crystal & symmetry & system & lab value & functional & remark & result \\
\hline
SnBiSbTe$_4$ & R$\bar{3}$m & two-dimensional (2D) nanosheet, 2L & - & rVV10 & - & electron affinity 4.6 eV \\
ferroelectric lithium metatantalate & R3c & - & C44 = 94 GPa (trigonal, single crystal, constant electric field), Poisson's ratio = 0.207 (trigonal, 298 K, Hill average of measured adiabatic single-crystal elastic constants), longitudinal speed of sound = 6.19 km/s (acoustic velocity for backward Brillouin scattering), transverse speed of sound = 3.6 km/s, Debye temperature = 452 K (single crystal, diffraction) & PBE & - & elastic stiffness coefficient c$_{44}$ 85.78 GPa; max. Γ phonon freq. (computed cell) 885.5 cm-1; Poisson's ratio from the Hill-averaged bulk and shear moduli 0.220; longitudinal sound speed in the polycrystalline material 5.709 km/s; polycrystalline transverse sound velocity 3.421 km/s; elastic-constant Debye temperature T$_D$ 509.1 K \\
CaGa$_2$As$_2$ (calcium gallium arsenide) & R$\bar{3}$m & (11$\bar{2}$0) face, 8.1 Å thick film & - & PW91 & - & ionization energy 3.8 eV \\
Sc-Ni compound ScNi$_3$ & Pm$\bar{3}$m & Co$_{Ni}$ defect, 16.7% Co doping & - & PBEsol & - & lattice parameter a 3.654 angstrom; ⟨d⟩ from the doped site to its 12 NNs 2.584 angstrom; volumetric strain based on volume per atom -0.016 % \\
FeSi & P63/mmc & (10-10) surface, 7.2 Å film & - & PBEsol & doubtful: it includes the strain energy of another functional's geometry & surface energy 1.9 J/m^2 \\
SrF2 & Pnma & (001) surface, 14.8 Å film & - & PBE0@PBE & - & electron affinity 0.6 eV \\
AuCuSb (gold copper antimonide) & Pmm2 & (010) face, 10.5 Å thick film & - & WC & doubtful: it includes the strain energy of another functional's geometry & surface energy 0.9 J/m^2 \\
BaSr$_2$Zr$_2$SnO$_9$ & Cmmm & - & - & r2SCAN & - & electron band mass 0.88 m_0 \\
W$_3$MoS$_8$ (tungsten molybdenum sulfide) & Imm2 & - & - & PBE+D3(BJ) & - & E$_{form}$ -1.0 eV/atom \\
AgRu & P-6m2 & - & - & PBE & - & E$_{form}$ 0.6 eV/atom \\
InScO$_3$ (indium scandium oxide) & C2/m & (001) face, 13.1 Å thick film & - & PBEsol & - & ionization energy 6.5 eV \\
Ag-Cu-Sn compound AgCu$_2$Sn & Pmmn & (100) face, 4.4 Å thick film & - & PW91 & doubtful & average DOS within approximately ±0.2 eV of the Fermi level 0.436 states/eV per atom \\
Li3N-type trisodium nitride & - & C$_{N}$ defect, 1 of 8 replaced & - & PBEsol & - & energy of substitution 3.2 eV \\
(11$\bar{2}$0) Al$_2$GaP$_2$As surface & P3m1 & 7.9 Å thick film & - & CHGNet 0.3.0+D3(BJ) (machine-learned potential) & - & surface energy 0.7 J/m^2 \\
(100) InAl$_2$PAs$_2$ surface & Imm2 & 8.2 Å thick film & - & PBE & - & surface energy 0.6 J/m^2 \\
magnesium sulphide (MgS) & P6$_3$mc & (10$\bar{1}$0) face, 10.3 Å thick film & - & LDA & - & electron affinity 3.8 eV \\